Calculated properties

r2SCAN+rVV10 gives a short-circuited TiN(001)/BaTiO₃(001)/TiN(001) heterostructure with BaTiO₃ in the tetragonal P4mm phase (17 cation planes thick, ending in TiO2, rock-salt TiN strained to fit the film, abrupt single-domain model, planes counted from the interface that the polarization points away from) (remark: not checked against measurements; the electrode is strained by up to 6.1%) a density of states at the Fermi level in cation plane 13 of 0.46 per eV per cation, a density of states at the Fermi level in cation plane 14 of 0.0063 per eV per cation, a density of states at the Fermi level in cation plane 15 of 0.49 per eV per cation, a density of states at the Fermi level in cation plane 16 of 0.0048 per eV per cation and a density of states at the Fermi level in cation plane 17 of 0.18 per eV per cation. r2SCAN+rVV10 gives an MFM capacitor at 0 V (ferroelectric: tetragonal P4mm KNbO₃ (001), both electrodes: Ag (001)) (16 cation planes thick, ending in NbO2 below and KO above, fcc Ag strained to fit the film, abrupt single-domain model, polarized toward the top interface, planes counted from the interface that the polarization points away from) (remark: not checked against measurements) a density of states at the Fermi level in cation plane 13 of 0.00011 per eV per cation, a density of states at the Fermi level in cation plane 14 of 2.4e-05 per eV per cation, a density of states at the Fermi level in cation plane 15 of 0.0024 per eV per cation and a density of states at the Fermi level in cation plane 16 of 0.012 per eV per cation. r2SCAN+rVV10 predicts that a shorted capacitor of tetragonal (P4mm) PbTiO3 (001) between RuO2-ended SrRuO3(001) electrodes (17 cation planes thick, ending in PbO, cubic perovskite SrRuO3 strained to fit the film, abrupt single-domain model, with Sr in place of all the outermost cations at its top interface, polarized toward the top interface, planes counted from the interface that the polarization points away from) (remark: not checked against measurements) has a density of states at the Fermi level in cation plane 13 of 0.00024 per eV per cation, a density of states at the Fermi level in cation plane 14 of 0.032 per eV per cation, a density of states at the Fermi level in cation plane 15 of 0.0021 per eV per cation, a density of states at the Fermi level in cation plane 16 of 0.051 per eV per cation and a density of states at the Fermi level in cation plane 17 of 0.062 per eV per cation. r2SCAN+rVV10 predicts that an MFM capacitor at 0 V (ferroelectric: tetragonal P4mm PbTiO₃ (001), both electrodes: Pt (001)) (13 cation planes thick, ending in PbO, fcc Pt strained to fit the film, abrupt single-domain model, planes counted from the interface that the polarization points away from) (remark: not checked against measurements) has a density of states at the Fermi level in cation plane 13 of 0.066 per eV per cation. r2SCAN+rVV10 gives tetragonal-phase (P4mm) BaTiO₃(001) with SrO-terminated SrRuO₃(001) top and bottom contacts shorted together (17 cation planes thick, ending in TiO2, cubic perovskite SrRuO3 strained to fit the film, abrupt single-domain model, with Hf in place of all the outermost cations at its top interface, polarized away from the top interface, planes counted from the interface that the polarization points away from) (remark: not checked against measurements) a density of states at the Fermi level in cation plane 13 of 0.00030 per eV per cation, a density of states at the Fermi level in cation plane 14 of 3.1e-05 per eV per cation, a density of states at the Fermi level in cation plane 15 of 0.0045 per eV per cation, a density of states at the Fermi level in cation plane 16 of 0.0012 per eV per cation and a density of states at the Fermi level in cation plane 17 of 0.070 per eV per cation. r2SCAN+rVV10 gives a shorted capacitor of wurtzite AlN (0001) between Pt(111) electrodes (16 cation planes thick, fcc Pt strained to fit the film, abrupt single-domain model, planes counted from the interface that the polarization points away from) (remark: not checked against measurements; an electrode reconstructed) a density of states at the Fermi level in cation plane 13 of 8.8e-05 per eV per cation, a density of states at the Fermi level in cation plane 14 of 0.00051 per eV per cation, a density of states at the Fermi level in cation plane 15 of 0.0049 per eV per cation and a density of states at the Fermi level in cation plane 16 of 0.0096 per eV per cation. r2SCAN+rVV10 predicts that an IrAl(001)/BaTiO₃(001)/IrAl(001) capacitor (P4mm film, Ir-terminated electrodes) under short-circuit boundary conditions (16 cation planes thick, ending in TiO2 below and BaO above, CsCl-type IrAl strained to fit the film, abrupt single-domain model, polarized toward the top interface, planes counted from the interface that the polarization points away from) (remark: not checked against measurements; the electrode is strained by up to 6.2%) has a density of states at the Fermi level in cation plane 13 of 0.00083 per eV per cation, a density of states at the Fermi level in cation plane 14 of 0.00042 per eV per cation, a density of states at the Fermi level in cation plane 15 of 0.014 per eV per cation and a density of states at the Fermi level in cation plane 16 of 0.054 per eV per cation. r2SCAN+rVV10 predicts that tetragonal-phase (P4mm) PbZr₀.₅Ti₀.₅O₃(001) with NiO₂-terminated LaNiO₃(001) top and bottom contacts shorted together (17 cation planes thick, ending in PbO, ordered alloy, cubic perovskite LaNiO3 strained to fit the film, abrupt single-domain model, planes counted from the interface that the polarization points away from) (remark: not checked against measurements; the electrode is strained by up to 5.1%) has a density of states at the Fermi level in cation plane 13 of 1.6e-05 per eV per cation, a density of states at the Fermi level in cation plane 14 of 0.00096 per eV per cation, a density of states at the Fermi level in cation plane 15 of 0.00017 per eV per cation, a density of states at the Fermi level in cation plane 16 of 0.020 per eV per cation and a density of states at the Fermi level in cation plane 17 of 0.0039 per eV per cation. r2SCAN+rVV10 gives an MFM capacitor at 0 V (ferroelectric: tetragonal P4mm BaTiO₃ (001), both electrodes: Al (001)) (16 cation planes thick, ending in TiO2 below and BaO above, fcc Al strained to fit the film, abrupt single-domain model, polarized toward the top interface, polarity named as it started, planes counted from the interface that the polarization points away from) (remark: not checked against measurements; the film lost most of its polarization as it relaxed; an electrode reconstructed) a density of states at the Fermi level in cation plane 13 of 0.67 per eV per cation, a density of states at the Fermi level in cation plane 14 of 0.0079 per eV per cation, a density of states at the Fermi level in cation plane 15 of 0.63 per eV per cation and a density of states at the Fermi level in cation plane 16 of 0.018 per eV per cation. r2SCAN+rVV10 predicts that an MFM capacitor at 0 V (ferroelectric: tetragonal P4mm BaTiO₃ (001), both electrodes: Au (001)) (17 cation planes thick, ending in BaO, fcc Au strained to fit the film, abrupt single-domain model, planes counted from the interface that the polarization points away from) (remark: not checked against measurements) has a density of states at the Fermi level in cation plane 13 of 1.9e-06 per eV per cation, a density of states at the Fermi level in cation plane 14 of 0.00024 per eV per cation, a density of states at the Fermi level in cation plane 15 of 0.00012 per eV per cation, a density of states at the Fermi level in cation plane 16 of 0.0028 per eV per cation and a density of states at the Fermi level in cation plane 17 of 0.016 per eV per cation.